Computed values

According to r2SCAN+rVV10, tetrakis(ethylmethylamido)hafnium adsorbed on a full inhibitor layer of butylphosphonic acid (bound by BuPO3H2 + OH* → PC4H10O3* + H2O; 3.3 per nm²), less one molecule per cell, on amorphous HfO2 surface bearing 6.7 OH groups per nm² (supercell area of 1.19 nm²) (remark: one patch of a glass that a learned potential made) has a minimum N(molecule)–H(inhibitor) distance of 1.64 Å, a height of the precursor's Hf relative to the undisturbed layer's topmost non-H atom of -0.9 Å and an adsorbate net charge from Bader analysis of 0.11 e.
According to r2SCAN+rVV10, tetrakis(ethylmethylamido)hafnium adsorbed on a full inhibitor layer of ethanol (bound by EtOH → C2H5O* + ½ H2; 4.7 per nm²) on bare copper(111) (supercell area of 1.48 nm²) has a minimum N(molecule)–H(inhibitor) distance of 2.55 Å, a height of the precursor's Hf relative to the undisturbed layer's topmost non-H atom of 4.1 Å and an adsorbate net charge from Bader analysis of 0.01 e.
At the r2SCAN+rVV10 level, bis(tert-butylimido)bis(dimethylamido)molybdenum adsorbed on a full inhibitor layer of aniline (bound by aniline → C6H6N* + ½ H2; 2.6 per nm²) on bare molybdenum(110) (supercell area of 1.54 nm²) shows a minimum N(molecule)–H(inhibitor) distance of 2.53 Å, a height of the precursor's Mo relative to the undisturbed layer's topmost non-H atom of 3.7 Å and an adsorbate net charge from Bader analysis of 0.00 e.